Calculated properties

Compound & System & Theory & Remark & Result \\
\hline
amorphous 4:2:3 indium-gallium-zinc oxide & In atom (bonded to 5 O at 2.07 to 2.27 Å), quenched, defect-free, sample ID 4 & LAK on r²SCAN geometries & such values missed their lab check, which had only other elements; a learned potential made the glass & quadrupole coupling C_Q of ¹¹⁵In 201 MHz \\
amorphous 2:3:1 indium-gallium-zinc oxide & In atom (bonded to 5 O at 2.09 to 2.21 Å), quenched, defect-free, sample ID 1 & LAK on r²SCAN geometries & such values missed their lab check, which had only other elements; a learned potential made the glass & quadrupole coupling C_Q of ¹¹⁵In 320 MHz \\
amorphous InGaZnO$_4$ cooled from the melt at 270 K/ps & In atom (bonded to 5 O; 3.99 Å from the defect) at interstitial H (charge -1; as H on metal; nearest metals Ga at 1.6 Å, Zn at 2.3 Å, Zn at 2.5 Å, In at 3.1 Å and Ga at 3.1 Å) & LAK on r²SCAN geometries & such values missed their lab check, which had only other elements; a learned potential made the glass; usually not the lowest form at this charge & quadrupole coupling C_Q of ¹¹⁵In 311 MHz \\
amorphous In-Ga-Zn oxide (In:Ga:Zn = 5:1:3) & In atom (bonded to 6 O at 2.12 to 2.51 Å), defect-free, quenched sample 2 & r²SCAN with semicore states & such values missed their lab check, which had only other elements; a learned potential made the glass & quadrupole coupling C_Q of ¹¹⁵In -119 MHz \\
amorphous In-Ga-Zn oxide (In:Ga:Zn = 2:1:2) & In atom (bonded to 6 O at 2.13 to 2.26 Å), defect-free, quenched sample 3 & r2SCAN meta-GGA & such values missed their lab check, which had only other elements; a learned potential made the glass & quadrupole coupling C_Q of ¹¹⁵In -188 MHz; field-gradient asymmetry η 0.24 \\
In$_2$O$_3$ in the amorphous phase & In atom (bonded to 6 O at 2.11 to 2.52 Å), quenched, defect-free, sample ID 4 & HSE06 on r²SCAN geometries & such values missed their lab check, which had only other elements; a learned potential made the glass & quadrupole coupling C_Q of ¹¹⁵In -197 MHz \\
amorphous In-Ga oxide (In:Ga = 1:1) & In atom (bonded to 6 O; 2.50 Å from the defect) at interstitial H (charge -1; as a hydroxyl; nearest metals In at 2.4 Å, In at 2.5 Å, Ga at 2.8 Å, In at 2.9 Å and In at 3.0 Å) & LAK on r²SCAN geometries & such values missed their lab check, which had only other elements; a learned potential made the glass; it may ionize in a larger cell; metals trap two of the electrons, and in HSE06 such forms are almost never as stable as charge +1; includes a lasting rearrangement of the glass & quadrupole coupling C_Q of ¹¹⁵In -115 MHz \\
amorphous 1:2:1 indium-gallium-zinc oxide & In atom (bonded to 6 O; to 5 O without the defect; 3.16 Å from the defect) at an O vacancy (charge +2; the missing O was bonded to 1 In and 2 Ga; nearest metals Ga at 2.0 Å, In at 2.4 Å, Ga at 2.6 Å, Zn at 2.6 Å and In at 3.2 Å) & HSE06 on r²SCAN geometries & such values missed their lab check, which had only other elements; a learned potential made the glass; includes a lasting rearrangement of the glass & quadrupole coupling C_Q of ¹¹⁵In -284 MHz \\